Ca3SF3 (space group R-3), at 300 K / r2SCAN meta-GGA / phononic part of the thermal conductivity for heat flow along the crystallographic a axis 4.0 W/mK / κL,b 4.0 W/mK / c-axis lattice thermal conductivity 4.5 W/mK
Ca3MgO4 (space group #123) / r2SCAN meta-GGA (remark: has imaginary modes; without LO-TO splitting) / highest Γ-point phonon frequency 611 1/cm
Sr2Ca2SbAsO (space group I4mm), at 300 K / r2SCAN+rVV10 / phononic part of the thermal conductivity for heat flow along the crystallographic a axis 4.6 W/mK / κL,b 4.6 W/mK / c-axis lattice thermal conductivity 2.3 W/mK
Bi2PtRuZr2 (space group #122) / r2SCAN meta-GGA (remark: without LO-TO splitting) / highest Γ-point phonon frequency 204 1/cm
strontium tellurate (SrTeO4) (space group #60), n-type carriers / HSE06 + spin-orbit coupling / Seebeck coefficient at 600 K and a carrier concentration of 1e+18 cm⁻³ -507 μV/K / Seebeck coefficient at 600 K and a carrier concentration of 1e+19 cm⁻³ -311 μV/K / Seebeck coefficient at 600 K and a carrier concentration of 1e+20 cm⁻³ -135 μV/K
CaIn4MgS8 (space group #160), holes / HSE06 + spin-orbit coupling / Seebeck coefficient at 900 K and a carrier concentration of 1e+18 cm⁻³ 827 μV/K / Seebeck coefficient at 900 K and a carrier concentration of 1e+19 cm⁻³ 630 μV/K / Seebeck coefficient at 900 K and a carrier concentration of 1e+20 cm⁻³ 433 μV/K / Seebeck coefficient at 900 K and a carrier concentration of 1e+21 cm⁻³ 243 μV/K
N2O3Zr3 (space group #36), for T = 600 K / r2SCAN meta-GGA / 50% quantile of the κL-weighted phonon frequency distribution 72 1/cm / 90% quantile of the κL-weighted phonon frequency distribution 244 1/cm
AgFSSr (space group #129), holes / HSE06 + spin-orbit coupling / peak τ-scaled power factor σS²/τ at 300 K 18 ×10¹⁰ W/(m K² s) / peak τ-scaled power factor σS²/τ at 600 K 31 ×10¹⁰ W/(m K² s) / peak τ-scaled power factor σS²/τ at 900 K 41 ×10¹⁰ W/(m K² s)